Relaxed structures from a DFT study of interstitial Be at the Ga core of the 90° Shockley partial in GaSb (F-43m)

They can include metastable forms and reference structures, such as a clean host or a free molecule. Learned potentials proposed many of the starting structures, and made any amorphous part.

The defect in the dipole's cell (BeGa288Sb288, charge +1, net moment 1 μB), relaxed in r2SCAN:
577
Lattice="21.2393 -21.3152 0.0118 23.7565 21.3152 -0.032 0 0 17.3492" pbc="T T T"
Sb 22.109 -18.202 0.008
Sb 16.972 -14.635 0.008
Sb 24.481 -14.643 0.004
Ga 19.481 -13.745 0.011
Ga 26.949 -13.715 0.001
Sb 11.883 -11.097 0.019
Sb 19.445 -11.083 0.008
Sb 26.92 -11.075 -0.001
Ga 21.953 -10.198 0.004
Sb 29.428 -7.563 -0.006
Sb 21.985 -7.539 0.006
Ga 31.92 -6.704 0.015
Ga 9.307 -6.626 0.015
Ga 16.99 -6.639 0.002
Ga 24.493 -6.65 0.001
Sb 31.967 -4.054 0.014
Sb 9.218 -3.954 0.013
Sb 17.127 -3.98 0.003
Sb 24.609 -3.99 0.003
Ga 4.137 -3.114 0.01
Ga 27.119 -3.097 -0.007
Ga 19.669 -3.043 0.008
Ga 22.472 0.444 -0.008
Ga 1.191 0.454 0.015
Sb 8.257 3.104 -0.007
Sb 22.849 3.092 0.007
Sb 38.348 3.062 0.003
Ga 18.062 4.034 0.05
Ga 25.37 4.007 -0.003
Ga 40.842 4.02 -0.012
Sb 33.097 6.603 0.021
Sb 18.08 6.668 0.012
Sb 25.5 6.664 -0.002
Ga 28.021 7.545 0.001
Ga 35.627 7.522 -0.008
Ga 20.561 7.562 0.002
Sb 13.129 10.176 -0.015
Sb 20.577 10.207 0.002
Sb 28.064 10.21 -0.003
Ga 15.614 11.04 0.025
Ga 23.063 11.105 -0.008
Ga 30.582 11.095 0.011
Sb 23.021 13.76 -0.011
Sb 30.557 13.767 -0.006
Ga 18.055 14.57 -0.016
Ga 25.511 14.65 -0.015
Sb 25.399 17.308 -0.022
Ga 20.4 18.181 -0.019
Sb 3.724 -0.461 0.061
Sb 19.944 -0.397 0.145
Ga 8.568 0.426 0.096
Ga 33.071 3.908 0.067
Sb 15.585 13.676 0.066
Ga 34.467 -3.265 0.187
Ga 15.242 0.648 0.281
Sb 34.984 -0.685 0.693
Ga 12.928 0.64 1.228
Sb 37.622 -0.659 1.916
Sb 13.259 -3.86 2.009
Sb 11.887 3.183 2.043
Sb 30.626 -11.096 2.143
Ga 13.185 -6.555 2.094
Ga 15.895 -3.003 2.144
Sb 31.101 -0.5 2.12
Sb 23.719 -0.436 2.149
Ga 26.269 0.458 2.091
Ga 42.505 0.473 2.137
Ga 7.009 4.059 2.12
Ga 9.409 7.594 2.095
Sb 21.65 17.287 2.148
Ga 24.117 18.194 2.145
Sb 18.383 -18.191 2.176
Ga 20.87 -17.287 2.18
Sb 20.749 -14.636 2.175
Sb 28.182 -14.619 2.155
Ga 15.656 -13.793 2.178
Ga 23.239 -13.747 2.172
Sb 15.653 -11.105 2.17
Sb 23.199 -11.093 2.169
Ga 33.128 -10.289 2.159
Ga 10.625 -10.166 2.191
Ga 18.177 -10.204 2.179
Ga 25.689 -10.199 2.17
Sb 33.115 -7.664 2.164
Sb 10.642 -7.465 2.176
Sb 18.218 -7.532 2.185
Sb 25.715 -7.549 2.168
Ga 28.209 -6.672 2.16
Ga 20.745 -6.645 2.176
Sb 5.441 -3.976 2.192
Sb 20.862 -3.985 2.181
Sb 28.303 -4.017 2.161
Ga 38.004 -3.274 2.166
Ga 30.797 -3.158 2.185
Ga 23.388 -3.084 2.166
Ga 7.952 -3.049 2.221
Sb 16.61 -0.422 2.248
Ga 4.958 0.469 2.221
Be 18.938 0.459 2.197
Sb 19.157 2.936 2.174
Sb 4.569 3.115 2.166
Sb 26.633 3.104 2.151
Ga 36.931 3.859 2.165
Ga 21.6 3.975 2.167
Ga 29.203 3.965 2.159
Ga 14.367 4.125 2.156
Sb 21.759 6.634 2.167
Sb 29.295 6.64 2.161
Sb 36.884 6.569 2.154
Sb 14.354 6.742 2.169
Ga 16.86 7.55 2.176
Ga 24.255 7.55 2.165
Ga 31.84 7.502 2.203
Sb 16.857 10.184 2.188
Sb 24.301 10.212 2.164
Sb 31.87 10.199 2.176
Ga 19.334 11.083 2.17
Ga 26.806 11.107 2.163
Sb 19.29 13.729 2.168
Sb 26.781 13.772 2.158
Ga 21.763 14.633 2.159
Ga 29.289 14.671 2.164
Sb 23.768 20.853 2.155
Ga 35.59 -6.819 2.275
Sb 34.286 3.008 2.29
Sb 35.561 -4.189 2.375
Sb 7.534 -0.389 2.406
Ga 33.547 0.442 2.609
Ga 10.554 0.724 2.655
Sb 12.791 -0.446 3.934
Ga 12.071 -3.041 4.231
Sb 41.223 -0.464 4.244
Ga 29.869 0.445 4.24
Ga 38.648 0.451 4.199
Sb 22.118 -18.199 4.349
Sb 16.969 -14.649 4.341
Sb 24.475 -14.646 4.344
Ga 19.479 -13.757 4.343
Ga 26.953 -13.761 4.339
Sb 19.448 -11.096 4.34
Sb 26.906 -11.117 4.335
Ga 29.388 -10.251 4.32
Ga 14.395 -10.16 4.329
Ga 21.955 -10.208 4.339
Sb 21.99 -7.55 4.336
Sb 29.382 -7.62 4.328
Sb 14.418 -7.466 4.303
Ga 31.883 -6.852 4.333
Ga 24.492 -6.652 4.334
Ga 16.964 -6.603 4.349
Sb 31.882 -4.235 4.328
Sb 24.608 -3.998 4.328
Ga 27.112 -3.107 4.326
Ga 19.634 -3.027 4.338
Sb 27.38 -0.454 4.299
Sb 19.915 -0.378 4.275
Ga 22.484 0.444 4.345
Ga 1.223 0.464 4.334
Ga 15.307 0.464 4.35
Sb 15.489 3.122 4.309
Sb 22.863 3.094 4.322
Sb 38.316 3.095 4.318
Sb 8.205 3.258 4.325
Ga 17.998 3.974 4.296
Ga 25.386 4.002 4.319
Ga 40.839 4.007 4.306
Ga 10.665 4.173 4.271
Sb 18.055 6.627 4.336
Sb 25.515 6.667 4.326
Sb 10.659 6.785 4.262
Ga 20.537 7.534 4.33
Ga 35.628 7.506 4.333
Ga 13.146 7.608 4.339
Ga 28.037 7.558 4.324
Sb 13.128 10.228 4.339
Sb 20.566 10.184 4.332
Sb 28.088 10.232 4.325
Ga 23.05 11.092 4.332
Ga 30.61 11.138 4.334
Sb 23.011 13.748 4.328
Sb 30.618 13.828 4.325
Ga 18.058 14.595 4.346
Ga 25.5 14.639 4.324
Sb 25.38 17.295 4.317
Ga 20.409 18.2 4.313
Ga 24.589 -17.291 4.353
Sb 11.884 -11.108 4.352
Ga 9.387 -6.517 4.353
Sb 39.217 -4.073 4.361
Sb 17.068 -3.931 4.356
Sb 9.401 -3.799 4.355
Ga 4.107 -3.12 4.351
Sb 3.727 -0.463 4.358
Sb 30.432 3.061 4.355
Sb 33.091 6.591 4.404
Ga 15.63 11.033 4.366
Sb 15.608 13.658 4.407
Ga 34.291 -3.292 4.541
Ga 33.053 3.895 4.465
Ga 8.781 0.692 4.674
Sb 33.801 -0.698 5.064
Ga 11.141 0.639 5.767
Sb 31.15 -0.673 6.259
Sb 37.664 -0.505 6.433
Ga 42.481 0.459 6.421
Sb 11.834 3.155 6.381
Sb 18.356 -18.202 6.513
Ga 20.851 -17.302 6.517
Sb 20.736 -14.647 6.516
Sb 28.187 -14.606 6.522
Ga 23.23 -13.76 6.517
Ga 15.703 -13.741 6.509
Sb 15.676 -11.07 6.493
Sb 23.189 -11.105 6.512
Sb 30.632 -11.092 6.491
Ga 33.123 -10.253 6.522
Ga 10.622 -10.175 6.52
Ga 18.198 -10.192 6.506
Ga 25.679 -10.217 6.503
Sb 25.698 -7.569 6.504
Sb 33.112 -7.627 6.529
Sb 10.634 -7.477 6.521
Sb 18.234 -7.529 6.499
Ga 28.191 -6.71 6.5
Ga 13.171 -6.566 6.494
Ga 20.755 -6.639 6.498
Sb 28.254 -4.068 6.501
Sb 5.427 -4.004 6.507
Sb 20.877 -3.981 6.485
Sb 13.23 -3.872 6.492
Ga 30.743 -3.274 6.477
Ga 37.963 -3.17 6.509
Ga 7.928 -3.068 6.511
Ga 23.406 -3.094 6.499
Ga 15.829 -3.009 6.543
Sb 23.734 -0.447 6.495
Ga 18.724 0.435 6.522
Ga 4.871 0.465 6.536
Ga 26.245 0.476 6.484
Sb 4.59 3.122 6.506
Sb 19.139 3.086 6.504
Sb 26.613 3.118 6.498
Ga 14.324 4.017 6.483
Ga 21.648 3.984 6.49
Ga 29.163 4.002 6.493
Ga 37.037 3.988 6.525
Ga 7.031 4.077 6.534
Sb 21.763 6.646 6.499
Sb 14.341 6.661 6.489
Sb 29.279 6.666 6.503
Sb 36.95 6.657 6.5
Ga 16.836 7.516 6.505
Ga 24.264 7.546 6.495
Ga 31.815 7.54 6.539
Ga 9.423 7.591 6.46
Sb 16.851 10.159 6.53
Sb 24.304 10.207 6.497
Sb 31.859 10.222 6.513
Ga 19.332 11.056 6.502
Ga 26.808 11.095 6.495
Sb 19.301 13.701 6.499
Sb 26.777 13.759 6.49
Ga 21.764 14.641 6.495
Ga 29.283 14.649 6.489
Sb 21.654 17.299 6.487
Ga 24.124 18.205 6.486
Sb 23.787 20.867 6.467
Ga 35.599 -6.805 6.58
Sb 35.568 -4.175 6.648
Sb 7.362 -0.442 6.615
Sb 34.518 3.06 6.634
Sb 16.099 -0.35 6.732
Ga 35.236 0.487 6.944
Sb 11.062 -0.437 8.252
Ga 30.132 0.448 8.54
Sb 14.449 -7.518 8.641
Ga 11.719 -3.036 8.562
Sb 27.545 -0.457 8.586
Sb 41.38 -0.468 8.627
Ga 38.898 0.437 8.554
Sb 30.469 3.09 8.634
Ga 10.691 4.094 8.577
Sb 10.655 6.718 8.614
Sb 22.118 -18.204 8.684
Ga 24.591 -17.302 8.688
Sb 16.972 -14.635 8.684
Sb 24.486 -14.647 8.683
Ga 19.481 -13.745 8.687
Ga 26.952 -13.715 8.681
Sb 11.882 -11.098 8.694
Sb 19.445 -11.084 8.681
Sb 26.921 -11.075 8.675
Ga 14.406 -10.196 8.667
Ga 21.953 -10.196 8.678
Ga 29.411 -10.202 8.66
Sb 29.427 -7.56 8.671
Sb 21.984 -7.536 8.675
Ga 24.493 -6.653 8.675
Ga 31.92 -6.704 8.691
Ga 9.303 -6.633 8.692
Ga 16.988 -6.645 8.671
Sb 31.966 -4.054 8.689
Sb 39.208 -4.103 8.653
Sb 9.214 -3.967 8.698
Sb 17.113 -3.984 8.665
Sb 24.612 -3.993 8.672
Ga 4.148 -3.102 8.691
Ga 19.666 -3.104 8.668
Ga 27.122 -3.098 8.667
Sb 20.015 -0.458 8.657
Ga 1.236 0.454 8.699
Ga 22.529 0.455 8.651
Sb 8.273 3.117 8.665
Sb 22.859 3.102 8.669
Sb 38.347 3.064 8.679
Sb 15.534 3.233 8.684
Ga 33.07 3.908 8.742
Ga 25.381 4.009 8.669
Ga 40.843 4.021 8.664
Ga 18.016 4.053 8.67
Sb 33.096 6.602 8.696
Sb 18.076 6.685 8.681
Sb 25.502 6.666 8.671
Ga 28.022 7.545 8.675
Ga 35.626 7.521 8.667
Ga 13.139 7.561 8.654
Ga 20.561 7.564 8.669
Sb 13.13 10.185 8.659
Sb 20.58 10.21 8.676
Sb 28.063 10.209 8.672
Ga 15.617 11.042 8.698
Ga 23.065 11.108 8.666
Ga 30.58 11.092 8.685
Sb 15.587 13.678 8.741
Sb 23.026 13.764 8.663
Sb 30.554 13.763 8.669
Ga 18.057 14.572 8.659
Ga 25.517 14.657 8.661
Sb 25.409 17.315 8.653
Ga 20.402 18.182 8.657
Sb 3.788 -0.444 8.756
Ga 8.597 0.447 8.766
Ga 34.466 -3.266 8.862
Ga 14.963 0.673 9.001
Sb 34.981 -0.685 9.368
Ga 12.683 0.663 10.024
Sb 37.618 -0.659 10.591
Sb 13.238 -3.866 10.686
Sb 11.889 3.15 10.707
Sb 20.751 -14.637 10.85
Sb 28.191 -14.619 10.83
Ga 23.242 -13.747 10.848
Sb 15.651 -11.104 10.846
Sb 23.199 -11.092 10.844
Sb 30.63 -11.097 10.821
Ga 33.13 -10.287 10.836
Ga 25.69 -10.2 10.847
Sb 33.116 -7.663 10.84
Sb 25.715 -7.549 10.844
Ga 20.744 -6.654 10.849
Ga 28.209 -6.672 10.838
Ga 13.177 -6.556 10.771
Sb 28.302 -4.016 10.838
Ga 38.003 -3.274 10.841
Ga 23.398 -3.094 10.839
Ga 15.87 -3.049 10.815
Sb 31.096 -0.499 10.795
Sb 23.738 -0.445 10.817
Ga 26.285 0.46 10.763
Ga 42.515 0.474 10.809
Sb 4.593 3.103 10.843
Sb 19.16 3.1 10.845
Sb 26.637 3.106 10.826
Ga 36.929 3.859 10.84
Ga 21.656 4 10.842
Ga 29.207 3.966 10.834
Ga 7.026 4.059 10.803
Ga 14.296 4.151 10.81
Sb 29.296 6.641 10.835
Sb 36.883 6.569 10.829
Sb 21.769 6.655 10.841
Sb 14.362 6.758 10.846
Ga 9.418 7.593 10.777
Ga 16.858 7.56 10.849
Ga 24.266 7.561 10.84
Sb 24.306 10.22 10.839
Ga 19.337 11.087 10.844
Ga 26.81 11.114 10.838
Sb 19.294 13.733 10.843
Sb 26.787 13.777 10.833
Ga 21.767 14.636 10.833
Ga 29.294 14.678 10.84
Sb 21.654 17.289 10.823
Ga 24.122 18.196 10.82
Sb 23.782 20.856 10.825
Sb 18.387 -18.191 10.851
Ga 20.876 -17.289 10.855
Ga 15.654 -13.793 10.853
Ga 10.623 -10.168 10.867
Ga 18.176 -10.207 10.852
Sb 10.637 -7.469 10.854
Sb 18.216 -7.535 10.856
Sb 5.454 -3.971 10.868
Sb 20.87 -3.992 10.853
Ga 30.797 -3.158 10.861
Ga 7.96 -3.028 10.906
Sb 16.427 -0.434 10.901
Ga 18.921 0.446 10.869
Ga 5.078 0.462 10.919
Ga 31.84 7.502 10.878
Sb 16.861 10.191 10.864
Sb 31.869 10.198 10.851
Ga 35.592 -6.821 10.951
Sb 34.284 3.008 10.964
Sb 35.561 -4.19 11.05
Sb 7.669 -0.364 11.095
Ga 33.543 0.442 11.284
Sb 12.683 -0.385 12.558
Ga 12.08 -2.98 12.905
Sb 41.222 -0.466 12.91
Ga 29.866 0.446 12.918
Ga 38.648 0.451 12.871
Sb 15.453 3.101 12.949
Ga 10.677 4.115 12.899
Sb 10.662 6.739 12.929
Sb 22.126 -18.201 13.022
Ga 24.598 -17.298 13.022
Sb 24.48 -14.65 13.016
Sb 16.969 -14.649 13.015
Ga 19.479 -13.756 13.015
Ga 26.957 -13.764 13.013
Sb 11.883 -11.108 13.028
Sb 19.447 -11.095 13.015
Sb 26.908 -11.12 13.011
Ga 29.39 -10.255 12.997
Ga 14.394 -10.158 13.005
Ga 21.954 -10.205 13.013
Sb 29.383 -7.623 13.005
Sb 14.414 -7.463 12.98
Sb 21.987 -7.546 13.016
Ga 31.882 -6.852 13.009
Ga 24.491 -6.653 13.01
Ga 16.965 -6.613 13.023
Ga 9.388 -6.507 13.03
Sb 31.881 -4.236 13.004
Sb 39.217 -4.074 13.034
Sb 24.609 -3.998 13.007
Sb 17.06 -3.944 13.03
Sb 9.415 -3.794 13.031
Ga 4.112 -3.119 13.023
Ga 19.637 -3.086 13.023
Ga 27.113 -3.105 13.002
Sb 3.757 -0.459 13.02
Sb 27.376 -0.451 12.981
Ga 15.172 0.435 13.044
Ga 1.246 0.463 13
Ga 22.56 0.452 13.026
Sb 22.871 3.104 13.01
Sb 30.432 3.061 13.032
Sb 38.316 3.096 12.991
Sb 8.211 3.229 13.002
Ga 17.943 3.983 13.011
Ga 25.396 4.006 12.999
Ga 40.839 4.007 12.978
Sb 18.045 6.635 13.016
Sb 25.517 6.67 13.002
Ga 20.534 7.531 13.009
Ga 35.627 7.506 13.009
Ga 13.135 7.6 13.011
Ga 28.04 7.56 13
Sb 13.124 10.221 13.017
Sb 20.564 10.182 13.007
Sb 28.089 10.233 13
Ga 15.627 11.026 13.043
Ga 23.049 11.091 13.008
Ga 30.611 11.14 13.009
Sb 23.012 13.748 13.003
Sb 30.621 13.829 13
Ga 18.056 14.593 13.021
Ga 25.501 14.64 12.999
Sb 25.385 17.296 12.991
Ga 20.408 18.199 12.985
Sb 20.017 -0.442 13.088
Ga 33.053 3.895 13.14
Sb 33.091 6.592 13.079
Sb 15.607 13.653 13.082
Ga 34.29 -3.292 13.215
Ga 8.782 0.662 13.37
Sb 33.799 -0.698 13.738
Ga 11.074 0.672 14.358
Sb 31.15 -0.672 14.935
Sb 11.83 3.146 15.049
Sb 37.665 -0.506 15.105
Ga 42.477 0.458 15.085
Ga 14.317 4.008 15.128
Ga 9.43 7.569 15.12
Sb 23.781 20.864 15.122
Sb 18.355 -18.203 15.184
Ga 20.851 -17.302 15.186
Sb 20.736 -14.647 15.188
Sb 28.189 -14.614 15.198
Ga 23.23 -13.759 15.184
Ga 15.703 -13.741 15.183
Sb 15.677 -11.07 15.168
Sb 23.188 -11.105 15.184
Sb 30.634 -11.11 15.165
Ga 33.121 -10.256 15.198
Ga 10.623 -10.171 15.196
Ga 18.198 -10.191 15.182
Ga 25.678 -10.216 15.176
Sb 25.697 -7.568 15.18
Sb 33.111 -7.631 15.205
Sb 10.637 -7.473 15.195
Sb 18.234 -7.529 15.178
Ga 28.19 -6.709 15.174
Ga 13.171 -6.551 15.17
Ga 20.755 -6.639 15.185
Sb 28.253 -4.067 15.177
Sb 5.426 -4.01 15.181
Sb 20.877 -3.981 15.19
Sb 13.224 -3.855 15.163
Ga 30.742 -3.273 15.152
Ga 37.962 -3.172 15.182
Ga 7.921 -3.063 15.174
Ga 23.406 -3.093 15.177
Ga 15.832 -3.036 15.231
Sb 23.736 -0.447 15.203
Ga 4.851 0.458 15.226
Ga 26.246 0.477 15.173
Sb 4.589 3.117 15.183
Sb 19.132 3.086 15.186
Sb 26.613 3.119 15.18
Ga 21.645 3.986 15.181
Ga 29.164 4.003 15.171
Ga 37.038 3.988 15.199
Ga 7.034 4.068 15.192
Sb 21.762 6.646 15.178
Sb 14.341 6.653 15.159
Sb 29.28 6.667 15.179
Sb 36.951 6.657 15.175
Ga 16.833 7.512 15.191
Ga 24.264 7.546 15.172
Ga 31.816 7.542 15.215
Sb 16.849 10.156 15.21
Sb 24.302 10.205 15.172
Sb 31.86 10.224 15.188
Ga 19.33 11.054 15.177
Ga 26.807 11.093 15.17
Sb 19.299 13.699 15.174
Sb 26.775 13.755 15.165
Ga 21.762 14.639 15.169
Ga 29.28 14.645 15.163
Sb 21.652 17.297 15.16
Ga 24.121 18.203 15.157
Ga 35.598 -6.807 15.254
Sb 35.568 -4.176 15.322
Sb 7.334 -0.446 15.287
Sb 16.167 -0.384 15.341
Ga 18.771 0.434 15.284
Sb 34.519 3.06 15.309
Ga 35.237 0.487 15.616
Sb 11.09 -0.404 16.908
Ga 30.132 0.449 17.217
Ga 38.9 0.435 17.225
Ga 10.669 4.079 17.225
Ga 14.407 -10.194 17.341
Ga 29.411 -10.206 17.327
Sb 14.452 -7.514 17.312
Sb 39.206 -4.105 17.327
Ga 11.728 -3.018 17.253
Sb 27.547 -0.456 17.27
Sb 41.382 -0.468 17.297
Sb 30.47 3.09 17.31
Sb 15.548 3.238 17.337
Sb 10.653 6.706 17.291
Ga 13.139 7.549 17.322
Ga 24.581 -17.295 17.351
